First-principles data

1. Sc3PdO (space group I4/mcm): HISS theoretical band gap 0.00 eV
2. VCdI4 (space group C2/m): HSE12s theoretical band gap 2.69 eV
3. UAuSn (space group P63/mmc): LDA theoretical band gap 0.00 eV [lab value: band gap = 0 eV (CaIn2 type, metallic, no gap)]
4. BaVS3 (space group C2221), (110) surface, slab thickness = 11.4 Å: HSE theoretical band gap 1.93 eV